| compound | symmetry | method | remark | formation energy [eV per atom] |
|---|---|---|---|---|
| Sr<sub>2</sub>Ca<sub>2</sub>Zn<sub>3</sub> | R-3m | HSE06 | doubtful: it includes the strain energy of another functional's geometry | -0.10 |
| Mg<sub>6</sub>Y<sub>3</sub>ScCo<sub>4</sub> | Cm | r2SCAN | - | -0.05 |
| Ag<sub>3</sub>Pd<sub>3</sub>InSb | Imm2 | r2SCAN | - | -0.21 |
| Ba<sub>5</sub>SnS<sub>6</sub> | C2/m | PBEsol | - | -1.86 |
| La<sub>6</sub>GaSn<sub>2</sub> | P-62m | PET-OMAD-S (machine-learned potential) | - | -0.59 |
| Ba<sub>4</sub>CaZn | P4/mmm | vdW-DF2 | doubtful: it includes the strain energy of another functional's geometry | -0.10 |
| MnFe2B | I-4 | PBEsol | - | -0.28 |
| Cu<sub>4</sub>Cd<sub>2</sub>HfSnS<sub>8</sub> | Amm2 | r2SCAN | - | -0.72 |
| Ba6Al3GaGe2Si2 | P1 | PBEsol | - | -0.46 |
| barium fluorotitanate (BaTiF<sub>6</sub>) | R-3m | PBEsol | - | -3.69 |
| Hf<sub>3</sub>PtS<sub>8</sub> | P2/m | LDA | doubtful: it includes the strain energy of another functional's geometry | -1.36 |
| La<sub>2</sub>InGa | Fm-3m | PBEsol | - | -0.52 |
| Ca4Mn5CuNi2As8 | Fmm2 | PET-OMat-S (machine-learned potential) | - | -0.48 |
| Ca<sub>2</sub>IrRhSi<sub>2</sub> | P2<sub>1</sub>/m | MACE-MPA-0 (machine-learned potential) | - | -0.84 |
| La2RuRh3Si2P2 | C2 | MACE-MPA-0 (machine-learned potential) | - | -1.10 |
| AgAuCdO4 | P-1 | WC | doubtful: it includes the strain energy of another functional's geometry | -0.43 |